## the reactant complex of the gas-phase protolysis Ti(NH2)3Cl + NH3 → Ti(NH2)4 + HCl, singlet
ωB97X-D3(BJ) results
length of the Ti–Cl bond that is cleaved in the reaction: 2.30 Å
Mayer bond order of the Ti–Cl bond broken in the reaction: 0.88
length of the H–N bond that is cleaved in the reaction: 1.01 Å
Mayer bond order of the H–N bond broken in the reaction: 0.97
d(Ti–N) for the bond formed by the reaction: 2.35 Å
Ti-N MBO (bond formed on reaction): 0.29